Formula & System & Method & Remark & E_m [eV] \\
\hline
cubic tantalum monocarbide & B_{i} migration, path: the lowest for long-range travel & r2SCAN meta-GGA & not checked against measurements & 1.28 \\